Calculated properties

* Ir2Ni (P-3m1), -1.5% biaxial strain in the (11-20) plane: vdW-DF2 electronic density of states near the Fermi level (within about 0.2 eV) 1.229 states/eV per atom, average v_F 4.185 10⁵ m/s
* Cu2Ga4In (C2/m), (100) plane strained biaxially by +3%: DFT-r2SCAN electronic density of states near the Fermi level (within about 0.2 eV) 0.325 states/eV per atom, mean in-plane normal stress in the tension-positive convention 2.911 GPa
* BMn2 (I4/mcm), at a pressure of 6 GPa: DFT-r2SCAN electronic density of states near the Fermi level (within about 0.2 eV) 0.763 states/eV per atom
* F6FeMo (R-3), lattice fixed to that of CuMoF6: AM05+U electronic density of states near the Fermi level (within about 0.2 eV) 1.696 states/eV per atom, spin polarization around the Fermi energy 2.19 %, largest local magnetic moment (spin contribution) 4.132 Bohr magnetons
* Hf2S5SnTe (P3m1): HSE06+D3(BJ) (remark: doubtful: the average over energy may be far from the value at the Fermi level itself, and can even change the other way) electronic density of states near the Fermi level (within about 0.2 eV) 0.084 states/eV per atom
* Ca2LiO6Ru (I4/m): AM05 electronic density of states near the Fermi level (within about 0.2 eV) 0.485 states/eV per atom, spin polarization around the Fermi energy 32.93 %, largest local magnetic moment (spin contribution) 0.394 Bohr magnetons
* CrPt5 (P4/mmm), -1% biaxial strain in the (001) plane: WC electronic density of states near the Fermi level (within about 0.2 eV) 1.181 states/eV per atom, spin polarization around the Fermi energy 3.09 %, largest local magnetic moment (spin contribution) 0.340 Bohr magnetons
* Nb3CrAl2C2 (P3m1): PBEsol+SOC electronic density of states near the Fermi level (within about 0.2 eV) 0.439 states/eV per atom
* PPtY (P-6m2): DFT-HSE06 electronic density of states near the Fermi level (within about 0.2 eV) 0.259 states/eV per atom, average v_F 7.295 10⁵ m/s
* In3Te2 (R-3m): TASK electronic density of states near the Fermi level (within about 0.2 eV) 0.290 states/eV per atom
* GaLiNiRu (F-43m): DFT-r2SCAN electronic density of states near the Fermi level (within about 0.2 eV) 0.729 states/eV per atom, average v_F 4.303 10⁵ m/s, Voigt–Reuss–Hill shear modulus 68.10 GPa, E_VRH 178.9 GPa, elastic stiffness coefficient c11 218.9 GPa, elastic stiffness coefficient c12 130.8 GPa
* Au6In2Pd (C2/m): DFT (LDA) electronic density of states near the Fermi level (within about 0.2 eV) 0.284 states/eV per atom
* infinite-layer CuO2Sr, uniaxial strain ε = -1.5% along [001]: PBEsol+SOC electronic density of states near the Fermi level (within about 0.2 eV) 0.184 states/eV per atom, average v_F 6.594 10⁵ m/s
* InSb3Te6 (R3m): rev-vdW-DF2 electronic density of states near the Fermi level (within about 0.2 eV) 0.081 states/eV per atom
* HfNbSnTi (P4mm): PBEsol+SOC electronic density of states near the Fermi level (within about 0.2 eV) 0.717 states/eV per atom, average v_F 3.652 10⁵ m/s
* 6R-TaSe2 (R3m), -1% uniaxial strain along [11-20]: r2SCAN+D3(BJ) electronic density of states near the Fermi level (within about 0.2 eV) 0.595 states/eV per atom, E_strained − E_unstrained 1.020 meV atom⁻¹, uniaxial stress (tension positive) -1.515 GPa
* Sn2Zn2SeTe3 (Cmmm): DFT-PBEsol electronic density of states near the Fermi level (within about 0.2 eV) 0.275 states/eV per atom
* OSbTe (I4/mmm): optB86b-vdW electronic density of states near the Fermi level (within about 0.2 eV) 0.206 states/eV per atom
* Cu2GePSc (I4mm): DFT-r2SCAN electronic density of states near the Fermi level (within about 0.2 eV) 0.462 states/eV per atom
* AuPdSn4 (I-4m2): BEEF-vdW electronic density of states near the Fermi level (within about 0.2 eV) 0.465 states/eV per atom
* MgCd2SnSe4 (Imm2): vdW-DF electronic density of states near the Fermi level (within about 0.2 eV) 0.106 states/eV per atom
* Cr5Ir (P4/mmm), +1.5% biaxial strain in the (001) plane: OFR2 (remark: doubtful) electronic density of states near the Fermi level (within about 0.2 eV) 0.699 states/eV per atom, spin polarization around the Fermi energy 47.62 %, largest local magnetic moment (spin contribution) 1.620 Bohr magnetons
* CoMn (Pm-3m), uniaxial strain ε = +4.5% along [001]: DFT (LDA) electronic density of states near the Fermi level (within about 0.2 eV) 1.115 states/eV per atom, average v_F 2.749 10⁵ m/s, spin polarization around the Fermi energy 67.60 %, largest local magnetic moment (spin contribution) 2.497 Bohr magnetons, magnetocrystalline anisotropy energy E_MCA (positive favors an easy axis) 0.049 meV atom⁻¹, magneto-crystalline anisotropy energy (MAE) per volume (positive values favour an easy axis) 0.727 MJ/m³
* AgNiRhW (P4mm): DFT-PBEsol electronic density of states near the Fermi level (within about 0.2 eV) 1.272 states/eV per atom, average v_F 2.584 10⁵ m/s
* GeInP (P63mc), lattice fixed to that of NaGeP: DFT-r2SCAN electronic density of states near the Fermi level (within about 0.2 eV) 0.366 states/eV per atom
* AgAuIn4Zr2 (Amm2): DFT-HSE06 electronic density of states near the Fermi level (within about 0.2 eV) 0.359 states/eV per atom
* La2NiCuSi4 (Amm2): DFT-HSE06 electronic density of states near the Fermi level (within about 0.2 eV) 0.200 states/eV per atom
* LuCu2As2 (P-3m1): LDA+U electronic density of states near the Fermi level (within about 0.2 eV) 0.392 states/eV per atom
* MnNi4PtRu2 (P4/mmm): DFT (LDA) electronic density of states near the Fermi level (within about 0.2 eV) 1.430 states/eV per atom, spin polarization around the Fermi energy 11.86 %, Voigt–Reuss–Hill shear modulus 123.0 GPa, E_VRH 320.9 GPa, elastic stiffness coefficient c11 395.0 GPa, elastic stiffness coefficient c12 214.3 GPa
* Nb3Pt2Ti3 (R32): DFT-r2SCAN electronic density of states near the Fermi level (within about 0.2 eV) 0.571 states/eV per atom
* AgBr6Fr2 (Fm-3m): DFT-HSE06 electronic density of states near the Fermi level (within about 0.2 eV) 0.347 states/eV per atom
* Ni3Se2 (Cmcm): vdW-DF3-opt2 electronic density of states near the Fermi level (within about 0.2 eV) 0.821 states/eV per atom